First-principles data

[GLLB-SC] CdCl2-type CdBr2 (R-3m), sheet, 1 layer: calculated band gap = 5.5 eV; vs measured: bulk CdBr2 (R-3m): band gap 4.5 eV
[DFT (LDA)] ZrTi2WN2 (Amm2), (010) surface, 6.9 Å film: work function = 3.3 eV
[DFT-HSE06] WMoS2Se2, As substituting for S (next to 2 Mo and 1 W) in a sheet, 1 in 12 (remark: doubtful): work function = 5.3 eV
[DD-PBE0] ZrNbO4F (P2221), N substituting for O (next to 1 Nb), 1 in 16 (remark: doubtful): calculated widest gap near the Fermi level = 2.827 eV
[DFT-PBEsol] Zn4S3Te (R3m), (11-20) surface, 9.8 Å film: calculated smallest direct gap = 1.637 eV
[DFT-r2SCAN] Ba3Al5 (P63/mmc, hexagonal), germanium substituting for aluminum (Ge_Al) (3-fold site), 1 of 20 replaced: substitution energy = -0.8 eV
[DFT-HSE06] Sr2PbSnO6 (P21/c), (010) surface, 11.8 Å film: surface energy = 1.1 J/m²
[DFT-HSE06] InAl3As3Sb (Amm2, orthorhombic), neutral vacancy on the aluminum sublattice (V_Al) (next to 2 As and 2 Sb), 32 atoms per supercell: calculated widest gap near the Fermi level = 0.225 eV, calculated gap between filled and empty levels = 0.000 eV